Task: estimate the r²SCAN on HSE06 geometries result for a Re dopant on a Si site (Re_Si) in zinc-blende Si0.5Ge0.5 [F-43m, no. 216] (an ordered alloy, charge 0, spin 1/2, about D2d symmetry, nucleus: Re with 4 Ge at 2.42 to 2.43 Å, part of the defect and with the most spin) (remark: transition-metal guests' couplings missed their lab check; the orbital term is left out, and may be large).
Answer: anisotropic ¹⁸⁷Re hyperfine constant b (A∥ = a + 2b) -125 MHz